DFT results

formula & space group & case & method & remark & result \\
\hline
KAlF4 & P4/mmm & electrons & r2SCAN+SOC & - & peak τ-scaled power factor σS²/τ at 300 K 3.1 ×10¹⁰ W/(m K² s); peak τ-scaled power factor σS²/τ at 600 K 8.8 ×10¹⁰ W/(m K² s); peak τ-scaled power factor σS²/τ at 900 K 16 ×10¹⁰ W/(m K² s) \\
TiRuIrIn & F-43m, No. 216 & electron carriers & r2SCAN+SOC & The undoped crystal's own electrons and holes change the coefficient by 10 μV/K or more up to 10²¹ per cm³ at 300 K, up to 10²¹ at 600 K and up to 10²¹ at 900 K, and the second set's often at heavier doping and lower temperature too. Those values, of which some even have their sign reversed, hang on the overlap, and on giving electrons and holes the same relaxation time. HSE06 gives these bands a gap of 0.26 eV & thermoelectric power at 900 K and a carrier density of 1e+18 cm⁻³ 9 uV/K; thermoelectric power at 900 K and a carrier density of 1e+19 cm⁻³ 7 uV/K; thermoelectric power at 900 K and a carrier density of 1e+20 cm⁻³ -8 uV/K; thermoelectric power at 900 K and a carrier density of 1e+21 cm⁻³ -93 uV/K \\
MnFe2F6 & P42/mnm, No. 136 & - & r2SCAN+U & without LO-TO splitting & maximum zone-center phonon frequency (no LO-TO splitting) 494 cm-1 \\
Ga2V4O9 & C2/c & - & r2SCAN+U & - & convex hull distance ΔE_hull 34 meV/atom; crystallographic density D_x 5.38 g cm⁻³ \\
AgGeO(AsO4) & C2/c, No. 15 & at 600 K & r2SCAN & - & intragrain lattice thermal conductivity along a for a grain size of 100 nm 1.8 W/m-K; lattice thermal conductivity κ_L of an individual 100 nm crystallite along the b axis 1.7 W/m-K; intragrain lattice thermal conductivity along c for a grain size of 100 nm 2.0 W/m-K \\
Bi2(SeO3)2(SeO4) & C2/c & O 1s core level & HSE06 & - & core-level binding energy referenced to the VBM 527.59 eV \\
Li2Ta4O11 & R-3c, No. 167 & - & HSE06 & - & optical permittivity ε_opt 4.33; index of refraction (n) 2.08; Δn 0.037; reflectivity below the band gap 0.123; electronic part of the polarisability (α_el) 25.6 Å³ per formula unit \\
Cu2ZnSnSe4 & I-42m & - & r2SCAN & - & pressure shift rate of the highest-frequency vibrational mode 4.5 cm-1/GPa; mode Grüneisen parameter γ(ω_max) 1.28; smallest Gruneisen parameter of phonon modes at 50 cm-1 and above -1.8; K_0 64 GPa \\
PtCr2O8 & C2/m, No. 12 & - & r2SCAN+rVV10 & - & F_vib including zero-point energy at 50 K 81 meV/atom; F_vib including zero-point energy at 100 K 79 meV/atom; F_vib including zero-point energy at 200 K 70 meV/atom; F_vib including zero-point energy at 298 K 55 meV/atom; F_vib including zero-point energy at 600 K -26 meV/atom; F_vib including zero-point energy at 1000 K -187 meV/atom \\
CuGaCr4Se8 & F-43m, No. 216 & - & r2SCAN & - & mean on-site interatomic force constant (IFC) for Cu 65 N/m; mean on-site interatomic force constant (IFC) for Ga 134 N/m; mean on-site interatomic force constant (IFC) for Cr 171 N/m; mean on-site interatomic force constant (IFC) for Se 139 N/m \\
orthorhombic ZnSiN2 & Pna21 & - & r2SCAN & - & vibrational frequency with the highest IR intensity 702 cm-1; highest infrared intensity among the vibrational modes 536 km/mol; sum of infrared (IR) band intensities 4161 km/mol; maximum polar LO phonon wavenumber 1022 cm-1 \\
MgFe(CO3)2 & P-1, No. 2 & - & r2SCAN+U & - & pressure shift rate of the highest-frequency vibrational mode 4.4 cm-1/GPa; mode Grüneisen parameter γ(ω_max) 0.35; smallest Gruneisen parameter of phonon modes at 50 cm-1 and above -0.04; K_0 116 GPa \\